Within r2SCAN, ReAlGe (space group I4mm) is found to have a number of 4p electrons per germanium atom in filled states of 2.7 and a VBM-referenced center of mass of the occupied Ge 4p partial DOS of -4.77 eV.
Within r2SCAN, Sc₂RuGa (space group P4/mmm) is found to have a number of 4p electrons per gallium atom in filled states of 2.5 and a mean energy of the filled gallium 4p states measured from the Fermi level of -2.36 eV.
Ni3AuP8 (space group R-3) was studied in r2SCAN, where its number of 3d electrons per nickel atom in filled states equals 8.7, its mean energy of the filled nickel 3d states measured from the Fermi level equals -3.52 eV, its number of 5d electrons per gold atom in filled states equals 9.1, its mean energy of the filled gold 5d states measured from the Fermi level equals -6.65 eV, its number of 3p electrons per phosphorus atom in filled states equals 3.5 and its mean energy of the filled phosphorus 3p states measured from the Fermi level equals -4.59 eV.
Within r2SCAN, CuGaSe2 (space group P3m1) is found to have a number of 3d electrons per copper atom in filled states of 9.8, a mean energy of the filled copper 3d states measured from the Fermi level of -2.37 eV, a number of 4s electrons per gallium atom in filled states of 1.1, a mean energy of the filled gallium 4s states measured from the Fermi level of -8.29 eV, a number of 4p electrons per gallium atom in filled states of 1.6 and a number of 4p electrons per selenium atom in filled states of 4.6.
Within r2SCAN, La₆Ir₂C (space group P2₁/c) is found to have a number of 2p electrons per carbon atom in filled states of 3.1 and a mean energy of the filled carbon 2p states measured from the Fermi level of -1.90 eV.
Within r2SCAN, Na4Tl3AgO8 (space group C2/m) is found to have a number of 2p electrons per oxygen atom in filled states of 5.0 and a VBM-referenced center of mass of the occupied O 2p partial DOS of -1.88 eV.
Ca₂NiPaO₆ (space group C2/m) was studied in r²SCAN+U, where its number of 2p electrons per oxygen atom in filled states equals 4.9 and its VBM-referenced center of mass of the occupied O 2p partial DOS equals -2.41 eV.
Within r2SCAN, V₁₀Ge₇ (space group P3̄1m) is found to have a number of 3d electrons per vanadium atom in filled states of 4.0, a mean energy of the filled vanadium 3d states measured from the Fermi level of -2.00 eV, a number of 4s electrons per germanium atom in filled states of 1.4, a mean energy of the filled germanium 4s states measured from the Fermi level of -9.68 eV, a number of 4p electrons per germanium atom in filled states of 3.1 and a mean energy of the filled germanium 4p states measured from the Fermi level of -3.86 eV.
Within r2SCAN, CuGa2AsSe2 (space group Cmc21) is found to have a number of 3d electrons per copper atom in filled states of 9.8, a VBM-referenced center of mass of the occupied Cu 3d partial DOS of -2.20 eV, a number of 4s electrons per gallium atom in filled states of 1.1, a VBM-referenced center of mass of the occupied Ga 4s partial DOS of -7.49 eV, a number of 4p electrons per gallium atom in filled states of 1.7 and a number of 4s electrons per arsenic atom in filled states of 1.6.
Ba4CaMn2O9 (space group P321) was studied in r²SCAN+U, where its number of 5p electrons per barium atom in filled states equals 5.9, its VBM-referenced center of mass of the occupied Ba 5p partial DOS equals -10.55 eV, its number of 3d electrons per manganese atom in filled states equals 4.8, its VBM-referenced center of mass of the occupied Mn 3d partial DOS equals -3.26 eV, its number of 2p electrons per oxygen atom in filled states equals 5.2 and its VBM-referenced center of mass of the occupied O 2p partial DOS equals -1.57 eV.
Ta₂Ni₉Ga (space group P4/mmm) was studied in r2SCAN, where its number of 5d electrons per tantalum atom in filled states equals 4.1, its mean energy of the filled tantalum 5d states measured from the Fermi level equals -4.22 eV, its number of 3d electrons per nickel atom in filled states equals 8.8, its mean energy of the filled nickel 3d states measured from the Fermi level equals -2.76 eV, its number of 4s electrons per gallium atom in filled states equals 1.3 and its mean energy of the filled gallium 4s states measured from the Fermi level equals -7.92 eV.
Within r2SCAN, Sc₂Pd₄ZnSn (space group R3̄m) is found to have a number of 5s electrons per tin atom in filled states of 1.4, a mean energy of the filled tin 5s states measured from the Fermi level of -8.08 eV, a number of 5p electrons per tin atom in filled states of 3.2 and a mean energy of the filled tin 5p states measured from the Fermi level of -3.27 eV.
Within r²SCAN+U, Li₄Sn₃V₅O₁₆ (space group P1) is found to have a number of 2p electrons per oxygen atom in filled states of 5.1 and a VBM-referenced center of mass of the occupied O 2p partial DOS of -4.01 eV.
Within r2SCAN, Mg₃Au₂Ga₄ (space group C2/m) is found to have a number of 5d electrons per gold atom in filled states of 9.7, a mean energy of the filled gold 5d states measured from the Fermi level of -5.38 eV, a number of 4s electrons per gallium atom in filled states of 1.3, a mean energy of the filled gallium 4s states measured from the Fermi level of -6.73 eV, a number of 4p electrons per gallium atom in filled states of 2.7 and a mean energy of the filled gallium 4p states measured from the Fermi level of -3.44 eV.
C13H8CuF3N2Se (space group C2/m) was studied in r²SCAN+rVV10, where its number of 2p electrons per nitrogen atom in filled states equals 3.3, its VBM-referenced center of mass of the occupied N 2p partial DOS equals -5.89 eV, its number of 1s electrons per hydrogen atom in filled states equals 0.6, its VBM-referenced center of mass of the occupied H 1s partial DOS equals -7.32 eV, its number of 3d electrons per copper atom in filled states equals 9.7 and its VBM-referenced center of mass of the occupied Cu 3d partial DOS equals -1.55 eV.
Li₃Ce₂ZrSe₆ (space group C2/m) was studied in r2SCAN, where its number of 5d electrons per cerium atom in filled states equals 1.8, its number of 4f electrons per cerium atom in filled states equals 1.3, its VBM-referenced center of mass of the occupied Ce 4f partial DOS equals -0.55 eV, its number of 4d electrons per zirconium atom in filled states equals 2.7, its number of 4p electrons per selenium atom in filled states equals 4.8 and its VBM-referenced center of mass of the occupied Se 4p partial DOS equals -3.51 eV.